vdW-DF3-opt2 run on BiBr2SbTe2 in Pm finished: energy of mixing ΔE_mix (reference states: SbTeBr and BiTeBr, both in space group P21/m) = 0.133 meV per atom